Calculated properties

HSE06 on r2SCAN geometries gives an O atom (bonded to 2 In and 1 Ga; 2.57 Å from the defect) at interstitial H (charge -1; as H on metal; nearest metals In at 1.9 Å, In at 2.0 Å, Ga at 3.2 Å, Ga at 3.3 Å and Ga at 3.4 Å) in InGaZnO4 in the amorphous state (remark: such values missed their lab check; a learned potential made the glass; usually not the lowest form at this charge; includes a lasting rearrangement of the glass; the sign means little, as η is near 1) a ¹⁷O quadrupolar coupling constant C_Q of -2.42 MHz.